DFT results

According to r²SCAN, MgPdZn2 (space group F-43m, No. 216) has a calculated Eg of 0.00 eV. According to vdW-DF3-opt2, ZrSnTe (space group P4/nmm, No. 129) has a calculated Eg of 0.00 eV. At the HSE level, In3P2SI (space group Pmn21, No. 31) shows a calculated Eg of 1.04 eV. According to r²SCAN, Al2Si3C3N2 (space group R3m, No. 160) has a calculated Eg of 2.37 eV. At the HSE level, KZnP (space group P63/mmc, No. 194) shows a calculated Eg of 1.62 eV. At the HSE level, MgInBr3 (space group R-3) shows a calculated Eg of 3.43 eV. At the HSE level, NaGeTaO5 (space group C2/c, No. 15) shows a calculated Eg of 5.23 eV. According to G0W0 with spin-orbit coupling, Cs2LiAsO4 (space group Cmc21, No. 36) has a calculated Eg of 7.28 eV.